compound; space group; system; theory; remark; result
TaNb2Al9; C2/m; (100) surface, 8.5 Å film; DFT (PBEsol); -; density of states within about 0.2 eV of the Fermi level 0.815 states/eV per atom
hexagonal Mn5Si; P-62m; -; hybrid DFT (HSE06); -; density of states within about 0.2 eV of the Fermi level 0.352 states/eV per atom
tetragonal Hf4CN3(1 1 0) surface; P4/mmm; thickness t = 6.8 Å; hybrid DFT (HSE06); doubtful; density of states within about 0.2 eV of the Fermi level 0.157 states/eV per atom
YInBi2; -; (110) surface slab, t ≈ 9 Å, outermost Y atoms replaced with Sc; MS0; doubtful; density of states within about 0.2 eV of the Fermi level 0.534 states/eV per atom
tetragonal TaNb2(0 0 1) surface; I4/mmm; thickness t = 4.9 Å; DFT (r2SCAN); -; density of states within about 0.2 eV of the Fermi level 0.889 states/eV per atom
monoclinic Nb4Au; C2/m; -; r2SCAN+rVV10; -; density of states within about 0.2 eV of the Fermi level 0.864 states/eV per atom
CsCuF3; I4/mcm; -; DFT (PBEsol); -; "density of states within about 0.2 eV of the Fermi level 0.194 states/eV per atom; shear modulus (Hill average) 17.15 GPa; Young's modulus (Hill average) 43.76 GPa; elastic constant C11 44.11 GPa; elastic constant C12 9.89 GPa; elastic constant C13 25.92 GPa"
Zr6InC; R-3; (11-20) surface, 4.3 Å film; r2SCAN+SOC; -; density of states within about 0.2 eV of the Fermi level 0.926 states/eV per atom
rhombohedral Ti3Nb2Al2(10-11) surface; R-3m; thickness t = 7.6 Å; DFT (PBEsol); -; density of states within about 0.2 eV of the Fermi level 1.348 states/eV per atom
hexagonal Sc3PdAl3Si2; P-62m; -; WC; -; density of states within about 0.2 eV of the Fermi level 0.417 states/eV per atom
tetragonal Co4PdAl5(1 0 1) surface; P4/mmm; thickness t = 5.5 Å; DFT (r2SCAN); -; "density of states within about 0.2 eV of the Fermi level 0.374 states/eV per atom; spin polarisation near the Fermi level 2.23 %; largest spin moment on one atom 1.787 μB"
monoclinic Sc5Co2(0 0 1) surface; C2/c; thickness t = 12.6 Å; hybrid DFT (HSE06); -; density of states within about 0.2 eV of the Fermi level 0.688 states/eV per atom